Calculated properties

Formula & Case & Theory & Remark & Result \\
\hline
am-SiO$_2$ with a surface OH concentration of 4.1 per nm² & C atom (in C4H11OSi; bonded to 3 H and Si; one of 2 alike) of the adsorbed product of the step O-H* + SiMe3(OEt) → O-SiMe2(OEt)* + CH4, at a coverage of 0.69/nm² & PBEsol ΔSCF on r2SCAN+rVV10 geometries & its lab check passed, but had no case like this; one small patch, and a learned potential made the glass; the surface is metastable, as it has a lower form; the product may have lower forms & core-level C 1s binding energy (from the vacuum level of the adsorbate-free surface, calibrated to one measured line) 289.87 eV \\
0.25 ML O(hcp)/Ru(0001)-(2×2) & C atom (in C11H13Hf; bonded to H, 2 C and Hf; one of 10 alike) of reacted HfCp2Me2 (split into C11H13Hf (on O) and CH3 (on Ru)), at a coverage of 0.99/nm² & PBEsol ΔSCF on r2SCAN+rVV10 geometries & its lab check passed, but had no case like this; other products may be lower & core-level C 1s binding energy (from the Fermi level, calibrated to one measured line) 284.69 eV \\
am-HfO$_2$ with a surface OH concentration of 6.7 per nm² & C atom (bonded to 3 H and N; one of 6 alike) of intact adsorbed ZrCp(NMe2)3, at a coverage of 0.84/nm² & r2SCAN ΔSCF on r2SCAN+rVV10 geometries & its lab check passed, but had no case like this; one small patch, and a learned potential made the glass; a bond of the surface opens & core-level C 1s binding energy (from the vacuum level of the adsorbate-free surface, calibrated to one measured line) 290.04 eV \\